NbHf4C2N3 (I4mm, No. 107), (110) facet, film 4.5 angstroms in thickness
functional: r²SCAN
γ_surf: 1.75 J m-2

ordered Ge0.5Si2.5C (P3m1, No. 156), (11-20) facet, film 8.4 angstroms in thickness
functional: GGA-PBEsol
γ_surf: 0.63 J m-2

TaRuFeAl (F-43m), (110) surface, 4.2 Å film
functional: r²SCAN
γ_surf: 2.59 J m-2

FeCoNi3 (Cmcm), (010) surface, 17.3 Å film
functional: SevenNet-l3i5 (machine-learned potential)
γ_surf: 2.33 J m-2

beta-PbO2 (P4_2/mnm, No. 136), (110) facet, film 7.1 angstroms in thickness
functional: SevenNet-l3i5 (machine-learned potential)
γ_surf: 0.65 J m-2

ZrCaO3 (Cmcm, No. 63), (010) facet, film 15.5 angstroms in thickness
functional: DFT-LDA
remark: doubtful: it includes the strain energy of another functional's geometry
γ_surf: 1.62 J m-2

ScZrBi (P4/nmm), (100) surface, 10.6 Å film
functional: MACE-MPA-0 (machine-learned potential)
γ_surf: 1.14 J m-2

NiTiSc (P-62m, No. 189), (10-10) facet, film 3.6 angstroms in thickness
functional: MS-B86bl
remark: doubtful: it includes the strain energy of another functional's geometry
γ_surf: 1.84 J m-2